Computed values

hexagonal ZrNb4S8 in P63/mmc was studied in r²SCAN, where its average atomic basin volume of zirconium from Bader analysis equals 12.9 Å³, its average atomic basin volume of niobium from Bader analysis equals 13.4 Å³ and its average atomic basin volume of sulfur from Bader analysis equals 23.0 Å³.
Within r²SCAN, tetragonal Ti5Zn2Sn in I4/mmm is found to have an average atomic basin volume of titanium from Bader analysis of 13.6 Å³, an average atomic basin volume of zinc from Bader analysis of 19.1 Å³ and an average atomic basin volume of tin from Bader analysis of 27.9 Å³.
orthorhombic copper(II) tantalate (CuTa2O6) in Pmmm was studied in r2SCAN+U, where its average atomic basin volume of copper from Bader analysis equals 9.4 Å³, its average atomic basin volume of tantalum from Bader analysis equals 9.0 Å³ and its average atomic basin volume of oxygen from Bader analysis equals 13.0 Å³.
Within r²SCAN, orthorhombic La3MgPt2AuIn2 in Amm2 is found to have an average atomic basin volume of lanthanum from Bader analysis of 22.5 Å³, an average atomic basin volume of magnesium from Bader analysis of 7.7 Å³, an average atomic basin volume of platinum from Bader analysis of 31.8 Å³, an average atomic basin volume of gold from Bader analysis of 31.8 Å³ and an average atomic basin volume of indium from Bader analysis of 24.1 Å³.
tetragonal BaPa4O10 in I4/mmm was studied in r²SCAN, where its average atomic basin volume of barium from Bader analysis equals 23.2 Å³, its average atomic basin volume of protactinium from Bader analysis equals 15.8 Å³ and its average atomic basin volume of oxygen from Bader analysis equals 12.6 Å³.
Within r²SCAN, orthorhombic WMo5Rh6 in Cmmm is found to have an average atomic basin volume of tungsten from Bader analysis of 14.1 Å³, an average atomic basin volume of molybdenum from Bader analysis of 13.4 Å³ and an average atomic basin volume of rhodium from Bader analysis of 15.5 Å³.
Within r²SCAN, tetragonal Cu2MgSbS4 in I-42m is found to have an average atomic basin volume of copper from Bader analysis of 14.1 Å³, an average atomic basin volume of magnesium from Bader analysis of 6.4 Å³, an average atomic basin volume of antimony from Bader analysis of 23.6 Å³ and an average atomic basin volume of sulfur from Bader analysis of 28.0 Å³.
Within r²SCAN, Rh5IrPt2 in I4/mmm is found to have an average atomic basin volume of rhodium from Bader analysis of 13.3 Å³, an average atomic basin volume of iridium from Bader analysis of 15.1 Å³ and an average atomic basin volume of platinum from Bader analysis of 15.8 Å³.
monoclinic Sn8Sb4Te3 in C2/m was studied in r2SCAN+rVV10, where its average atomic basin volume of tin from Bader analysis equals 29.0 Å³, its average atomic basin volume of antimony from Bader analysis equals 33.1 Å³ and its average atomic basin volume of tellurium from Bader analysis equals 35.1 Å³.
Within r²SCAN, cubic Mn2CrSi in Fm-3m is found to have an average atomic basin volume of manganese from Bader analysis of 12.3 Å³, an average atomic basin volume of chromium from Bader analysis of 12.2 Å³ and an average atomic basin volume of silicon from Bader analysis of 17.4 Å³.
Within r²SCAN, monoclinic Au6ZnSn in C2/m is found to have an average atomic basin volume of gold from Bader analysis of 19.6 Å³, an average atomic basin volume of zinc from Bader analysis of 12.0 Å³ and an average atomic basin volume of tin from Bader analysis of 17.4 Å³.
Within r2SCAN+rVV10, tetragonal TlAg2GaTe4 in I-4 is found to have an average atomic basin volume of thallium from Bader analysis of 29.7 Å³, an average atomic basin volume of silver from Bader analysis of 25.5 Å³, an average atomic basin volume of gallium from Bader analysis of 18.3 Å³ and an average atomic basin volume of tellurium from Bader analysis of 39.9 Å³.
Within r2SCAN+rVV10, trigonal NaCaAcCl6 in P-31c is found to have an average atomic basin volume of sodium from Bader analysis of 9.9 Å³, an average atomic basin volume of calcium from Bader analysis of 13.0 Å³, an average atomic basin volume of actinium from Bader analysis of 24.8 Å³ and an average atomic basin volume of chlorine from Bader analysis of 35.7 Å³.
hexagonal TmCo4B in P6/mmm was studied in r²SCAN, where its average atomic basin volume of thulium from Bader analysis equals 14.0 Å³, its average atomic basin volume of cobalt from Bader analysis equals 12.5 Å³ and its average atomic basin volume of boron from Bader analysis equals 8.2 Å³.
cubic Ti6ZnSb in Pm-3 was studied in r²SCAN, where its average atomic basin volume of titanium from Bader analysis equals 14.3 Å³, its average atomic basin volume of zinc from Bader analysis equals 22.1 Å³ and its average atomic basin volume of antimony from Bader analysis equals 28.1 Å³.
Within r2SCAN+rVV10, triclinic C15H13KN2OS2 in P-1 is found to have an average atomic basin volume of potassium from Bader analysis of 20.8 Å³, an average atomic basin volume of carbon from Bader analysis of 9.7 Å³, an average atomic basin volume of oxygen from Bader analysis of 13.5 Å³, an average atomic basin volume of nitrogen from Bader analysis of 16.3 Å³, an average atomic basin volume of hydrogen from Bader analysis of 6.8 Å³ and an average atomic basin volume of sulfur from Bader analysis of 33.1 Å³.
Within r2SCAN+rVV10, orthorhombic Y4BiP2 in Cmcm is found to have an average atomic basin volume of yttrium from Bader analysis of 18.5 Å³, an average atomic basin volume of bismuth from Bader analysis of 45.5 Å³ and an average atomic basin volume of phosphorus from Bader analysis of 32.1 Å³.
Within r2SCAN+rVV10, monoclinic TlSbBr6 in C2/c is found to have an average atomic basin volume of thallium from Bader analysis of 29.8 Å³, an average atomic basin volume of antimony from Bader analysis of 15.1 Å³ and an average atomic basin volume of bromine from Bader analysis of 36.0 Å³.
Within r²SCAN, Nb6WFe in I4/mmm is found to have an average atomic basin volume of niobium from Bader analysis of 16.7 Å³, an average atomic basin volume of tungsten from Bader analysis of 20.4 Å³ and an average atomic basin volume of iron from Bader analysis of 15.1 Å³.
Within r²SCAN, orthorhombic AgAu5In2 in Pbam is found to have an average atomic basin volume of silver from Bader analysis of 16.3 Å³, an average atomic basin volume of gold from Bader analysis of 19.9 Å³ and an average atomic basin volume of indium from Bader analysis of 15.8 Å³.
orthorhombic Ca5Sn2As6 in Pbam was studied in r2SCAN+rVV10, where its average atomic basin volume of calcium from Bader analysis equals 14.5 Å³, its average atomic basin volume of tin from Bader analysis equals 23.3 Å³ and its average atomic basin volume of arsenic from Bader analysis equals 35.4 Å³.
tetragonal CoIrAl2 in P4/mmm was studied in r²SCAN, where its average atomic basin volume of cobalt from Bader analysis equals 17.4 Å³, its average atomic basin volume of iridium from Bader analysis equals 23.0 Å³ and its average atomic basin volume of aluminum from Bader analysis equals 4.7 Å³.
Within r2SCAN+U+rVV10, rhombohedral In3CrCl6 in R-3c is found to have an average atomic basin volume of indium from Bader analysis of 29.0 Å³, an average atomic basin volume of chromium from Bader analysis of 9.2 Å³ and an average atomic basin volume of chlorine from Bader analysis of 29.4 Å³.
Within r²SCAN, monoclinic Sc2Pd2Al in C2/c is found to have an average atomic basin volume of scandium from Bader analysis of 11.9 Å³, an average atomic basin volume of palladium from Bader analysis of 26.3 Å³ and an average atomic basin volume of aluminum from Bader analysis of 14.8 Å³.